Ni2Al3 [P-3m1], dissolved La, rich limits set by the pure elements or spontaneous vacancies, ignoring other compounds; RPBE on r2SCAN geometries (remark: the same calculation in r2SCAN missed its lab check; this route is in doubt); equilibrium E_a for Ni-vacancy-assisted diffusion from the ground-state site, Ni-rich: 5.07 eV; equilibrium activation energy for diffusion by the Al vacancy mechanism, relative to its most stable site (Ni-rich limit): 1.51 eV; equilibrium activation energy for diffusion by the Ni vacancy mechanism, relative to its most stable site (Al-rich limit): 2.23 eV; equilibrium E_a for Al-vacancy-assisted diffusion from the ground-state site, Al-rich: 3.63 eV